Computed values

Calculations on triclinic Gd2Zn(SO4)2(TeO3)2 (space group P-1) with r²SCAN yield a tellurium 5s occupation number per atom of 1.3, an occupied Te 5s band centre relative to the VBM of -7.78 eV, a tellurium 5p occupation number per atom of 1.9, an occupied Te 5p band centre relative to the VBM of -3.85 eV, a sulfur 3p occupation number per atom of 1.2 and an occupied S 3p band centre relative to the VBM of -6.55 eV. Calculations on V5MnFe6 (space group Cmmm) with r²SCAN yield a vanadium 3d occupation number per atom of 3.9, an occupied V 3d band centre relative to EF of -2.44 eV, a manganese 3d occupation number per atom of 5.8, an occupied Mn 3d band centre relative to EF of -2.27 eV, an iron 3d occupation number per atom of 6.7 and an occupied Fe 3d band centre relative to EF of -2.87 eV. With r²SCAN, we obtain for rhombohedral Hf5N4 (space group R-3m) a hafnium 5d occupation number per atom of 2.5, an occupied Hf 5d band centre relative to EF of -3.76 eV, a nitrogen 2p occupation number per atom of 4.1 and an occupied N 2p band centre relative to EF of -5.83 eV. Calculations on monoclinic Au5In2Ge2 (space group C2/m) with r²SCAN yield a gold 5d occupation number per atom of 9.6, an occupied Au 5d band centre relative to EF of -5.01 eV, an indium 5s occupation number per atom of 1.3, an occupied In 5s band centre relative to EF of -5.71 eV, an indium 5p occupation number per atom of 2.1 and an occupied In 5p band centre relative to EF of -4.09 eV. With r²SCAN, we obtain for orthorhombic Co5Ga2As (space group Pbam) a cobalt 3d occupation number per atom of 7.9, an occupied Co 3d band centre relative to EF of -2.04 eV, a gallium 4s occupation number per atom of 1.2, an occupied Ga 4s band centre relative to EF of -7.71 eV, a gallium 4p occupation number per atom of 2.5 and an occupied Ga 4p band centre relative to EF of -4.31 eV. With r²SCAN, we obtain for rhombohedral Mg2MnPd4Sb (space group R-3m) a manganese 3d occupation number per atom of 5.4, an occupied Mn 3d band centre relative to EF of -3.40 eV, a palladium 4d occupation number per atom of 9.5, an occupied Pd 4d band centre relative to EF of -3.33 eV, an antimony 5s occupation number per atom of 1.6 and an occupied Sb 5s band centre relative to EF of -10.27 eV. Calculations on tetragonal RbTl2Zn2F7 (space group I4/mmm) with r²SCAN yield a zinc 3d occupation number per atom of 10, an occupied Zn 3d band centre relative to the VBM of -3.55 eV, a fluorine 2p occupation number per atom of 5.7 and an occupied F 2p band centre relative to the VBM of -2.75 eV. With r²SCAN, we obtain for tetragonal NbVNi2 (space group P4/mmm) a niobium 4d occupation number per atom of 4.5, an occupied Nb 4d band centre relative to EF of -2.62 eV, a vanadium 3d occupation number per atom of 3.9, an occupied V 3d band centre relative to EF of -1.75 eV, a nickel 3d occupation number per atom of 8.8 and an occupied Ni 3d band centre relative to EF of -2.32 eV. With r²SCAN, we obtain for monoclinic Hf2RhIrAs2 (space group Pm) an arsenic 4s occupation number per atom of 1.6, an occupied As 4s band centre relative to the VBM of -11.80 eV, an arsenic 4p occupation number per atom of 3.7 and an occupied As 4p band centre relative to the VBM of -3.93 eV. Calculations on monoclinic La4RhIr2 (space group C2/m) with r²SCAN yield an iridium 5d occupation number per atom of 8.0 and an occupied Ir 5d band centre relative to EF of -2.70 eV. Calculations on ThFe4Al8 (space group I4/mmm) with r²SCAN yield an aluminum 3p occupation number per atom of 2.2 and an occupied Al 3p band centre relative to EF of -3.68 eV. With r²SCAN, we obtain for Rh3Zn2Ga (space group P4/mmm) a gallium 4p occupation number per atom of 2.2 and an occupied Ga 4p band centre relative to EF of -4.13 eV. With r2SCAN+U+rVV10, we obtain for cubic Cs2RbCoCl6 (space group Fm-3m) a chlorine 3p occupation number per atom of 5.6 and an occupied Cl 3p band centre relative to the VBM of -1.36 eV. With r²SCAN, we obtain for monoclinic Sc6Pt5Ga (space group P2/m) a scandium 3d occupation number per atom of 1.8, an occupied Sc 3d band centre relative to EF of -2.81 eV, a platinum 5d occupation number per atom of 9.0, an occupied Pt 5d band centre relative to EF of -3.77 eV, a gallium 4s occupation number per atom of 1.3 and an occupied Ga 4s band centre relative to EF of -6.72 eV. Calculations on Ba6PdP (space group C2/m) with r2SCAN+rVV10 yield a barium 5p occupation number per atom of 6.0, an occupied Ba 5p band centre relative to EF of -14.50 eV, a palladium 4d occupation number per atom of 9.7, an occupied Pd 4d band centre relative to EF of -3.03 eV, a phosphorus 3p occupation number per atom of 5.0 and an occupied P 3p band centre relative to EF of -2.13 eV. Calculations on Cs2CeSnSe4 (space group P2/m) with r2SCAN+rVV10 yield a cesium 5p occupation number per atom of 6.0, an occupied Cs 5p band centre relative to the VBM of -9.02 eV, a cerium 5d occupation number per atom of 2.1, a cerium 4f occupation number per atom of 1.0, an occupied Ce 4f band centre relative to the VBM of -1.15 eV and a tin 5s occupation number per atom of 1.9. With r²SCAN, we obtain for rhombohedral BaPtSn2 (space group R-3m) a barium 5p occupation number per atom of 6.0, an occupied Ba 5p band centre relative to EF of -13.98 eV, a platinum 5d occupation number per atom of 9.1, an occupied Pt 5d band centre relative to EF of -3.30 eV, a tin 5s occupation number per atom of 1.6 and an occupied Sn 5s band centre relative to EF of -7.29 eV. With r²SCAN, we obtain for monoclinic LaNi2In2 (space group C2/m) a lanthanum 5d occupation number per atom of 2.2, an occupied La 5d band centre relative to EF of -2.59 eV, a lanthanum 4f occupation number per atom of 0.2, an occupied La 4f band centre relative to EF of -1.62 eV, a nickel 3d occupation number per atom of 8.9 and an occupied Ni 3d band centre relative to EF of -1.77 eV. With r²SCAN, we obtain for Sr2Rh4PtB4 (space group Fmmm) a rhodium 4d occupation number per atom of 8.3, an occupied Rh 4d band centre relative to EF of -3.43 eV, a platinum 5d occupation number per atom of 8.8, an occupied Pt 5d band centre relative to EF of -4.34 eV, a boron 2p occupation number per atom of 2.5 and an occupied B 2p band centre relative to EF of -4.06 eV. Calculations on orthorhombic YFe6Ge6 (space group Cmcm) with r²SCAN yield an yttrium 4d occupation number per atom of 2.5, an occupied Y 4d band centre relative to EF of -3.45 eV, an iron 3d occupation number per atom of 6.8, an occupied Fe 3d band centre relative to EF of -2.93 eV, a germanium 4s occupation number per atom of 1.4 and an occupied Ge 4s band centre relative to EF of -9.35 eV. With r2SCAN+U, we obtain for tetragonal Tl2Ba2CaCu2O8 (space group I4/mmm) a thallium 6s occupation number per atom of 1.0, an occupied Tl 6s band centre relative to the VBM of -6.88 eV, a thallium 6p occupation number per atom of 0.7, an occupied Tl 6p band centre relative to the VBM of -4.44 eV, a barium 5p occupation number per atom of 5.9 and an occupied Ba 5p band centre relative to the VBM of -11.62 eV. Calculations on tetragonal La2ThPN5 (space group I4/mcm) with r²SCAN yield a lanthanum 5d occupation number per atom of 1.4, an occupied La 5d band centre relative to the VBM of -3.06 eV, a lanthanum 4f occupation number per atom of 0.3, an occupied La 4f band centre relative to the VBM of -1.89 eV, a thorium 6d occupation number per atom of 1.6 and an occupied Th 6d band centre relative to the VBM of -3.05 eV. Calculations on monoclinic MgV2O6 (space group C2/c) with r²SCAN yield a vanadium 3d occupation number per atom of 2.9, an occupied V 3d band centre relative to the VBM of -3.14 eV, an oxygen 2p occupation number per atom of 4.8 and an occupied O 2p band centre relative to the VBM of -2.08 eV. Calculations on monoclinic Hf2TiNbC4 (space group P2/m) with r²SCAN yield a hafnium 5d occupation number per atom of 2.8, a titanium 3d occupation number per atom of 2.6, an occupied Ti 3d band centre relative to EF of -3.34 eV, a niobium 4d occupation number per atom of 3.8, a carbon 2p occupation number per atom of 3.3 and an occupied C 2p band centre relative to EF of -3.57 eV.